Within DFT-r2SCAN, Ga on Si's site in amorphous HfSiO4 (mean over sites) (remark: the same calculation in HSE06 failed its lab check; a learned potential made the glass) is found to have a transition level above valence band (0/-1) of 0.36 eV, a transition level above valence band (-1/-2) of 4.53 eV, a transition level above valence band (-2/-3) of 3.64 eV and a transition level above valence band (-1/-3) of 4.09 eV.
W replacing Ta (W_Ta) in melt-quenched amorphous Ta28.57O71.43 (at.%) (mean over sites) was studied in DFT-r2SCAN (remark: the same calculation in HSE06 failed its lab check; a learned potential made the glass), where its transition level above valence band (+1/0) equals 3.03 eV, its transition level above valence band (0/-1) equals 3.54 eV and its transition level above valence band (-1/-2) equals 3.77 eV.